Crystal & Symmetry & Method & Remark & Formation energy referenced to the Cmmm phases of Ba$_{2}$SrTi$_{3}$O$_{9}$ and Ba$_{2}$SrHf$_{3}$O$_{9}$ [meV atom⁻¹] \\
\hline
Ba$_{2}$SrHfTi$_{2}$O$_{9}$ & Cmmm & r²SCAN & doubtful: the cell and its end members may not have kept one structure & 9.049 \\
Ba$_{2}$SrHf$_{2}$TiO$_{9}$ & Cmmm & r²SCAN & doubtful: the cell and its end members may not have kept one structure & 4.803 \\